First-principles data

crystal; space group; method; specific surface energy [J/m^2]
CeRh2GeSi(104) surface; I4mm, #107; DFT (r2SCAN); 1.42